Calculated properties

MoSi2 (space group I4/mmm), interstitial Mo / PBEsol (remark: not checked against measurements; its lowest form is Mo on Si's site plus Si interstitial; may not be converged with the cell's size) / effective formation energy (stoichiometric crystal at 300 °C) 8.70 eV / binding energy (positive if they attract) (Mo on Si's site and Si interstitial) 1.46 eV